Q: What does RPBE//rev-vdW-DF2 give for SiHF3* → SiHF2* + F* on the Si-terminated (10-11) surface of hexagonal MoSi2 (remark: not checked against measurements; the surface itself rearranges; a pose with a barely broken bond is lower)?
A: The reaction energy at infinite separation of the adsorbed species is 0.38 eV.